[hybrid DFT (HSE06)] monoclinic Ba3NS in C2/c: calculated energy gap = 0.22 eV